Computed values

Calculations on Cs$_{4}$Rb$_{2}$BiAs (space group P-6m2) with r2SCAN+rVV10 shifted to the HSE06 gap yield a theoretical absorption edge offset above E$_{g}$ of 0.36 eV, a threshold energy for direct absorption of 10 per micrometer of 1.48 eV, an α$_{dir}$(589 nm) of 30 per μm and a photovoltaic efficiency limit of a 0.5 μm film from direct optical transitions of 7.5 %.

With DFT (r2SCAN), we obtain for Mg$_{5}$Rh$_{2}$Ir (space group I4/mmm) a resistivity–mean free path product along the worst axis of 19.2 ×10⁻¹⁶ Ω m².

With DFT (r2SCAN), we obtain for PrNiGe2 (space group Cmcm) an ε″ (interband, 0.5 eV) of 44, an ε″ (interband, 0.75 eV) of 25, an ε″ (interband, 1 eV) of 19, an ε″ (interband, 1.25 eV) of 20, an ε″ (interband, 1.5 eV) of 20 and an ε″ (interband, 2 eV) of 16.

With DFT (r2SCAN), we obtain for Ba$_{3}$YAl$_{8}$ (space group R3m) a lightness in the CIE L*a*b* color space of 81, a CIELAB a* of 0.00, a CIELAB b* (+ yellow, − blue) of 2 and a CIELAB chroma of 2.

With r2SCAN+U, we obtain for Ca2CrF6 (space group P42/mnm) a mass per unit volume of 3.10 g cm⁻³.

With r2SCAN+U, we obtain for Sr3MnSnO7 (space group I4mm) a V/N of 13 Å^3/atom.

With DFT (r2SCAN), we obtain for SrAuGa6 (space group P4/mmm) a resistivity–mean free path product along the worst axis of 30.4 ×10⁻¹⁶ Ω m².

With DFT (r2SCAN), we obtain for K$_{3}$PtIn$_{3}$O$_{8}$ (space group R-3m) a formation enthalpy of -1.6 eV atom⁻¹.

Calculations on Rb2AlNp3O12 (space group R-3m) with DFT (r2SCAN) yield a V/N of 17 Å^3/atom.

Calculations on Na$_{2}$CeSbS$_{4}$ (space group P2/m) with DFT (r2SCAN) yield an effective mass of electrons of 0.47 m_e.

With r2SCAN+rVV10, we obtain for RbNiSnS3 (space group P21/m) a V/N of 24 Å^3/atom.

With DFT (r2SCAN), we obtain for the 155Gd Mössbauer spectrum of GdRhSi$_{3}$ (space group I4mm) a Gd isomer shift relative to the SmPd$_{3}$ source of 0.64 mm/s, an eQV_zz(Gd) of 1.79 mm/s, an EFG tensor eigenvalue V$_{zz}$ for Gd of 4.06 ×10²¹ V/m² and an EFG asymmetry parameter η at the Gd site of 0.00.

Calculations on La$_{3}$Ni$_{3}$Sn (space group P6$_{3}$/m) with DFT (r2SCAN) yield a Sn 5s electron count per atom (filled states) of 1.5, a tin 5s band centre (filled states only, Fermi level at zero) of -6.90 eV, a Sn 5p electron count per atom (filled states) of 3.0 and a tin 5p band centre (filled states only, Fermi level at zero) of -1.50 eV.

Calculations on HfZr$_{5}$P$_{6}$ (space group C2/m) with DFT (r2SCAN) yield a mean Bader atomic volume of hafnium of 13.2 Å3, a mean Bader atomic volume of zirconium of 13.5 Å3 and a mean Bader atomic volume of phosphorus of 23.3 Å3.

Calculations on TaP4 (space group C2/c) with DFT (r2SCAN) yield a density of states at the Fermi level with spin-orbit coupling of 0.33 per eV per atom and a cohesive energy with SOC of 4.59 eV atom⁻¹.

With r2SCAN+U, we obtain for SrScPuO$_{6}$ (space group P-31c) a local magnetic moment on Pu of 1.24 μB and a local magnetic moment on O of -0.08 μB.

Calculations on CoRuRh$_{2}$Ir$_{4}$ (space group P2/m) with DFT (r2SCAN) yield a density of states at the Fermi level with spin-orbit coupling of 1.01 per eV per atom and a cohesive energy with SOC of 5.85 eV atom⁻¹.

With hybrid DFT (HSE06), we obtain for Cs3Ho2TmSe6 (cesium holmium thulium selenide) (space group C2/m, monoclinic) (remark: 4f levels left out) a theoretical E$_{g}$ of 2.6 eV.

Calculations on SmNi2Ge2 (samarium nickel germanide) (space group I4/mmm, tetragonal) with DFT (r2SCAN) yield an average interband contribution to Im(ε) in the 800–2500 nm range of 22.

Calculations on NpSi2 (space group I41/amd) with DFT (r2SCAN) yield a largest sphere-integrated spin magnetic moment of 3.60 μB.

Calculations on La2Pd4SnSb3 (space group P-4m2) with DFT (r2SCAN) yield a 5p-projected local density of states at the Fermi level per eV per antimony atom of 0.41.

Calculations on SrAu3 (space group Pmmm) with DFT (r2SCAN) yield a V/N of 25 Å^3/atom.

Calculations on Pd8Ag2Al (space group C2/m) with DFT (r2SCAN) yield an ε″ (interband, 3 eV) of 11 and an ε″ (interband, 5 eV) of 5.1.

With hybrid DFT (HSE06), we obtain for Gd(OH)$_{2}$Br (space group P2$_{1}$/m) a theoretical E$_{g}$ of 5.3 eV.

With r2SCAN+rVV10, we obtain for KUSe$_{3}$S (space group P2$_{1}$/m) a V/N of 27 Å^3/atom.

With DFT (r2SCAN), we obtain for RbBi(SO$_{4}$)$_{2}$ (space group R-3) a formation enthalpy of -1.7 eV atom⁻¹.

Calculations on TaMoC (space group P3m1) with DFT (r2SCAN) yield a Ta 5d electron count per atom (filled states) of 3.8, a tantalum 5d band centre (filled states only, Fermi level at zero) of -3.46 eV, a Mo 4d electron count per atom (filled states) of 5.1, a molybdenum 4d band centre (filled states only, Fermi level at zero) of -3.25 eV, a C 2p electron count per atom (filled states) of 3.2 and a carbon 2p band centre (filled states only, Fermi level at zero) of -5.42 eV.

Calculations on Na$_{3}$BaSr$_{2}$BiAs$_{2}$ (space group Amm2) with r2SCAN+rVV10 yield an EFG tensor eigenvalue V$_{zz}$ for Ba of 10.9 ×10²¹ V/m², an EFG asymmetry parameter η at the Ba site of 0.09, a Ba quadrupolar coupling constant C$_{Q}$ (absolute value) of 62.4 MHz, a highest Ba NQR frequency of 31.3 MHz, an EFG tensor eigenvalue V$_{zz}$ for Sr of 5.96 ×10²¹ V/m² and an EFG asymmetry parameter η at the Sr site of 0.02.

Calculations on Cs$_{4}$V$_{2}$O$_{3}$S$_{4}$ (space group Pnma) with r2SCAN+rVV10 yield an effective mass of electrons of 7.90 m_e.

Calculations on Ba$_{2}$IrPtN (space group P4/mmm) with r2SCAN+rVV10 yield a V/N of 24 Å^3/atom.

With DFT (r2SCAN), we obtain for Sr$_{2}$PtIn$_{6}$ (space group P-3m1) a reflectance trough wavelength of 420 nm and a reflectivity at the dip of 51 %.

With DFT (r2SCAN), we obtain for Sr$_{2}$Cu$_{2}$ZrSe$_{5}$ (space group C2/m) a density of states effective mass for electrons of 0.64 m_e, an effective density of states in the conduction band at room temperature of 1.3e+19 cm^-3, a ΔE to next CB of 1.17 eV, an effective mass of holes of 0.73 m_e, a hole density-of-states effective mass of 0.83 m_e and an effective DOS N$_{v}$ (T = 300 K) of 1.9e+19 cm^-3.